First-principles data

Q: What does harmonic transition-state theory on optB88-vdW//rev-vdW-DF2 give for the reaction NiCl2* → NiCl* + Cl* on Al/Ni-terminated NiAl(110) precovered with 7.5 CH3 per nm² (0.94 nm² cell) (remark: the same calculation in rev-vdW-DF2 missed its lab check on clean surfaces' barriers; the layer has a lower arrangement that the search missed; the saddle has no imaginary mode on a rigid slab; the layer rearranges into a higher form than its reference, and a lower one may exist; the barrier may be too low, as DFT didn't follow the whole path)?
A: The base-10 logarithm of the reaction probability per incident gas molecule at 300 °C, if not blocked by the layer is 0.0.

Q: What does harmonic transition-state theory on RPBE//rev-vdW-DF2 give for the decomposition of Co(CO)₄* to Co(CO)₃* + CO* on H-covered Al/Co-terminated CoAl(110) at 4.4 H/nm² (0.91 nm² of surface per periodic cell) (remark: may be too fast, as any rise to the separated fragments isn't counted)?
A: The base-10 logarithm of the reaction probability per incident gas molecule at 300 °C, if not blocked by the layer is 0.0.

Task: estimate the harmonic transition-state theory on RPBE//rev-vdW-DF2 result for the reaction Rh(EtCp)(cod)* → Rh(cyclo[C(CHCH3)CHCHCHCH])(cod)* + H* on Rh(211) precovered with 7.9 O per nm² (1.78 nm² cell, cod: 1,5-cyclooctadiene) (remark: the barrier may be too high, as the path starts above the reactants' lowest state; the surface itself rearranges; the layer rearranges into a higher form than its reference, and a lower one may exist; any barrier to entering the layer is left out; may be too fast, as any rise to the separated fragments isn't counted).
Answer: base-10 logarithm of the reaction probability per incident gas molecule at 300 °C, if not blocked by the layer -21.1

Q: What does harmonic transition-state theory on optB88-vdW//rev-vdW-DF2 give for the reaction Mo(CH2CHCH2)Cp(CO)2* → MoCp(CO)2* + CH2CHCH2* on Mo(321) precovered with 1.8 CH2CHCH2 per nm² (1.67 nm² of surface per periodic cell) (remark: the same calculation in rev-vdW-DF2 missed its lab check on clean surfaces' barriers; the barrier may be far too high, as the path may not begin at the reactant's lowest pose; the layer rearranges into a higher form than its reference, and a lower one may exist; the search may have missed a lower arrangement of the layer; the saddle is mainly another motion than the bond's breaking; may be too fast, as any rise to the separated fragments isn't counted)?
A: The base-10 logarithm of the reaction probability per incident gas molecule at 300 °C, if not blocked by the layer is 0.0.

Q: What does harmonic transition-state theory on r²SCAN+rVV10//rev-vdW-DF2 give for CH₃OH* → CH₃O* + H* on Ru(101̄5) precovered with 8.9 CO/nm² (1.35 nm² of surface per periodic cell) (remark: the same calculation in rev-vdW-DF2 missed its lab check on clean surfaces' barriers; the layer rearranges into a higher form than its reference, and a lower one may exist; the search may have missed a lower arrangement of the layer; any barrier to entering the layer is left out)?
A: The base-10 logarithm of the reaction probability per incident gas molecule at 300 °C, if not blocked by the layer is 0.0.

Task: estimate the harmonic transition-state theory on r²SCAN+rVV10//rev-vdW-DF2 result for the reaction WO2* → WO* + O* on Si-terminated tetragonal WSi2(112) precovered with 12.1 O per nm² (1.24 nm² cell) (remark: the same calculation in rev-vdW-DF2 missed its lab check on clean surfaces' barriers; the surface itself rearranges; the layer rearranges into a higher form than its reference, and a lower one may exist; may include a further rebuilding of the surface; any barrier to entering the layer is left out; no saddle, and the path may rise further).
Answer: base-10 logarithm of the reaction probability per incident gas molecule at 300 °C, if not blocked by the layer 0.0

Q: What does harmonic transition-state theory on RPBE//rev-vdW-DF2 give for the surface reaction SiHCl₃* → SiCl₃* + H* on silicon-terminated Mo₃Si(110) precovered with 3.7 PF₃/nm² (1.35 nm² of surface per periodic cell) (remark: any barrier to entering the layer is left out; may be too fast, as any rise to the separated fragments isn't counted)?
A: The base-10 logarithm of the reaction probability per incident gas molecule at 300 °C, if not blocked by the layer is -16.6.

Task: estimate the harmonic transition-state theory on RPBE//rev-vdW-DF2 result for the reaction AlI3* → AlI2* + I* on Al-terminated Al3Ti(110) precovered with 10.0 Cl per nm² (1.4 nm² cell) (remark: the layer has a lower arrangement that the search missed; the surface itself rearranges; may include a further rebuilding of the surface; may be too fast, as any rise to the separated fragments isn't counted).
Answer: base-10 logarithm of the reaction probability per incident gas molecule at 300 °C, if not blocked by the layer -19.4

Q: What does harmonic transition-state theory on RPBE//rev-vdW-DF2 give for CH₃CH(CH₃)OH* dissociation to CH₃CH(CH₃)O* and H* on Ir(111) with 1.9 preadsorbed methylcyclopentadienyl groups per nm² (1.61 nm² of surface per periodic cell) (remark: any barrier to entering the layer is left out; may be too fast, as any rise to the separated fragments isn't counted)?
A: The base-10 logarithm of the reaction probability per incident gas molecule at 300 °C, if not blocked by the layer is -14.3.

Task: estimate the harmonic transition-state theory on RPBE//rev-vdW-DF2 result for the reaction Cu(dmap)2* → Cu(CH3N(CH2)CH2CH(CH3)O)(dmap)* + H* on Al/Cu-terminated θ-CuAl2(101) (dmap: 1-dimethylamino-2-propoxide) (remark: it probably has a faster way to split).
Answer: log10 of the fraction of gas-phase collisions with the surface that lead to reaction at 300 °C -5.9

Q: What does harmonic transition-state theory on optB88-vdW//rev-vdW-DF2 give for the reaction SiH3N(CH3)2* → N(CH3)2* + SiH3* on Co/Si-terminated CoSi(100) precovered with 1.9 (EtCp) per nm² (1.56 nm² of surface per periodic cell) (remark: the same calculation in rev-vdW-DF2 missed its lab check on clean surfaces' barriers; only an estimate, as no saddle converged; may be too fast, as any rise to the separated fragments isn't counted)?
A: The base-10 logarithm of the reaction probability per incident gas molecule at 300 °C, if not blocked by the layer is -0.6.

Task: estimate the harmonic transition-state theory on r²SCAN+rVV10//rev-vdW-DF2 result for the decomposition of SiH₂Cl₂* to SiH₂Cl* + Cl* over silicon-terminated TaSi₂(101̄2) with preadsorbed tantalum (17.7 atoms/nm²) (1.53 nm² of surface per periodic cell) (remark: the same calculation in rev-vdW-DF2 missed its lab check on clean surfaces' barriers; the layer has a lower arrangement that the search missed; the surface itself rearranges; further bonds break past the saddle).
Answer: log10 of the fraction of gas-phase collisions with the surface that lead to reaction at 300 °C 0.0